r2SCAN+rVV10 predicts that the NbB(111)/Zn$_2$PN$_3$(100) interface has a shortest film–substrate distance of 1.56 Å and an interface dipole (ID) of 0.252 eV.

r2SCAN+rVV10 gives the TmTl(110)/La$_2$O$_2$Te(103) interface a shortest film–substrate distance of 2.12 Å and an interface dipole (ID) of 1.21 eV.

r2SCAN+rVV10 predicts that the BaPdS$_2$(010)/Si(111) interface has a shortest film–substrate distance of 2.22 Å.

r2SCAN+rVV10 predicts that the TiC(100)/cubic ZrO$_2$(111) interface has a shortest film–substrate distance of 2.08 Å and an interface dipole (ID) of -0.0410 eV.

r2SCAN+rVV10 predicts that the Zr$_3$Ge(100)/hexagonal CuAlO$_2$(10$\bar{1}$0) interface has a shortest film–substrate distance of 2.12 Å and an interface dipole (ID) of -0.306 eV.

r2SCAN+rVV10 predicts that the In(110)/Li$_2$Te(111) interface has a shortest film–substrate distance of 3.00 Å and an interface dipole (ID) of 0.691 eV.

r2SCAN+rVV10 gives Fm-3m LaS(100) on I41/amd ScVO4(110) a shortest film–substrate distance of 2.30 Å and an interface dipole (ID) of -3.14 eV.

r2SCAN+rVV10 gives the BaMoO$_3$(110)/Cs$_2$PtC$_2$(10$\bar{1}$0) interface a shortest film–substrate distance of 2.92 Å and an interface dipole (ID) of 1.84 eV.

r2SCAN+rVV10 gives the TiIr$_3$(110)/monoclinic Al$_2$O$_3$(100) interface a shortest film–substrate distance of 2.22 Å and an interface dipole (ID) of 0.971 eV.

r2SCAN+rVV10 predicts that the Al(111)/LaNi$_2$(111) interface has a shortest film–substrate distance of 2.41 Å.

r2SCAN+rVV10 predicts that P3121 AlPO4(0001) on P3221 SiO2(10-10), fit 2 has a shortest film–substrate distance of 1.67 Å.

r2SCAN+rVV10 predicts that P63/mmc Er(10-11) on Cmcm Ca3VN3(001) has a shortest film–substrate distance of 2.30 Å and an interface dipole (ID) of 0.729 eV.

r2SCAN+rVV10 gives the Cr$_2$AlC(0001)/SiO$_2$(101) [P4$_1$2$_1$2] interface a shortest film–substrate distance of 2.03 Å and an interface dipole (ID) of -2.02 eV.

r2SCAN+rVV10 predicts that the Pt(111)/SrZnO$_2$(001) interface has a shortest film–substrate distance of 2.07 Å and an interface dipole (ID) of 1.84 eV.

r2SCAN+rVV10 predicts that the monoclinic MoO$_2$(10$\bar{1}$)/cubic HfO$_2$(110) interface, fit 3 has a shortest film–substrate distance of 1.89 Å and an interface dipole (ID) of 2.56 eV.

r2SCAN+rVV10 predicts that the Pt$_2$Si(101)/Gd$_3$BiO$_3$(20$\bar{1}$) interface, fit 2 has a shortest film–substrate distance of 2.75 Å and an interface dipole (ID) of 0.522 eV.